Calculated properties

| Compound | System | Method | Remark | Result |
|---|---|---|---|---|
| bare ruthenium(0001) | reaction Mn(EtCp)2 → C14H17Mn* + H* (by C-H scission; Mn(EtCp)2 = bis(ethylcyclopentadienyl)manganese), 1.01 nm² slab cell, gas phase at 10 Pa | transition-state theory on optB88-vdW//r2SCAN+rVV10 | r2SCAN+rVV10 missed its lab check on sticking probabilities; crowded by its periodic images; other bonds change too; the adsorbed molecule has a nearly broken bond; the gas's spin state is unsure | log10(r_net / s⁻¹) per site at 150 °C, competing reactions neglected 4.2; log10(r_net / s⁻¹) per site at 250 °C, competing reactions neglected 4.2; log10(r_net / s⁻¹) per site at 350 °C, competing reactions neglected 4.1; log10(r_net / s⁻¹) per site at 450 °C, competing reactions neglected 4.1 |
| bare tungsten(110) | reaction C9H13O3Si* + H2O → SiPh(OMe)3 + OH* at a full inhibitor layer of trimethoxy(phenyl)silane (bound by SiPh(OMe)3 → SiC9H13O3* + ½ H2; 1.3 per nm²), 1.48 nm² slab cell, gas phase at 10 Pa | transition-state theory on optB88-vdW//r2SCAN+rVV10 | r2SCAN+rVV10 missed its lab check on layers' densities and losses; a higher saddle may lie on the way; crowded by its periodic images; includes a rearrangement of the surface; some of the layer's molecules broke further as it was packed; the loss may only thin the layer | log10(r_net / s⁻¹) per site at 150 °C, competing reactions neglected -13.4; log10(r_net / s⁻¹) per site at 250 °C, competing reactions neglected -6.6; log10(r_net / s⁻¹) per site at 350 °C, competing reactions neglected -3.1; log10(r_net / s⁻¹) per site at 450 °C, competing reactions neglected -1.3 |
| aminated (001) facet of monoclinic HfO2 with bridge sites occupied by NH2 at 3.8 groups/nm² and OH at 3.8 groups/nm² | reaction O-H* + HfCl4 → O-HfCl3* + HCl at a full inhibitor layer of aniline (bound by aniline + NH2* → C6H6N* + NH3; 3.8 per nm²), less one molecule per cell,, 1.06 nm² slab cell, gas phase at 10 Pa | transition-state theory on rev-vdW-DF2//r2SCAN+rVV10 | not checked against measurements; from a constrained structure, not a true saddle; the products lie above the transition state; the slab has a lower form; with estimated vibrations | log10(r_net / s⁻¹) per site at 150 °C, competing reactions neglected 2.4; log10(r_net / s⁻¹) per site at 250 °C, competing reactions neglected 3.9; log10(r_net / s⁻¹) per site at 350 °C, competing reactions neglected 3.7 |
| clean TiN(100) surface | reaction [C6H5N]H* + Si2Cl6 → [C6H5N]Si(SiCl3)Cl2* + HCl at a full inhibitor layer of aniline (bound by aniline → C6H6N* + ½ H2; 4.5 per nm²), less one molecule per cell,, 1.78 nm² slab cell, gas phase at 10 Pa | transition-state theory on r2SCAN+rVV10 | not checked against measurements; from a constrained structure, not a true saddle; with estimated vibrations | log10(r_net / s⁻¹) per site at 250 °C, competing reactions neglected -10.4; log10(r_net / s⁻¹) per site at 400 °C, competing reactions neglected -8.4; log10(r_net / s⁻¹) per site at 550 °C, competing reactions neglected -7.1 |